Calculated properties

| Crystal | Theory | Remark | Insulator density [g/cm³] | Insulator's optical permittivity |
|---|---|---|---|---|
| amorphous Sc0.7Sn0.3O1.65 on 4H-SiC | r²SCAN | a learned potential made the glass | 4.47 | 3.98 |